Calculated properties

Formula & Case & Functional & Minimum Al-Mo distance [Å] & GB expansion along the plane normal, referenced to the clean GB [Å] \\
\hline
Al at the Σ5 (001) twist grain boundary in bcc Mo & substituting for Mo, 1.01 solute atoms per nm² & r2SCAN meta-GGA & 2.56 & -0.01 \\